First-principles data

## NiAs-type manganese arsenide, transition: Curie
r²SCAN linear response results
TC^MFA (linear response): 783 K
θCW (linear response): 783 K
spin-wave bandwidth (linear response): 151 meV
magnon stiffness (linear response): 582 meV Å²
expt.: Curie-Weiss temperature 270 K (NiAs type, approximate, from high-temperature NiAs-type region above 398 K)